DFT results

DFT (r2SCAN) gives the (301) Cu8 Ga1 surface (I4/mmm) a workfunction of 4.87 eV. DFT (r2SCAN) gives the (113) Co1 Fe1 Pd6 surface (P4/mmm) a workfunction of 4.77 eV. DFT (r2SCAN) predicts that the (01-12) surface of MnIr2Ga4 (R-3m) has a workfunction of 4.24 eV. DFT (r2SCAN) gives the (111) Ca3 In1 N1 surface (Pm3̄m) a workfunction of 3.38 eV.